Simulation summary

At the DFT-r2SCAN level, a (111)-oriented cubic SiV₃ surface shows a specific surface energy of 2.60 J/m^2.

At the DFT-r2SCAN level, a (11-21)-oriented Mg₂O₄Si surface (space group P-3m1, #164) (remark: may be polar) shows a specific surface energy of 1.64 J/m^2.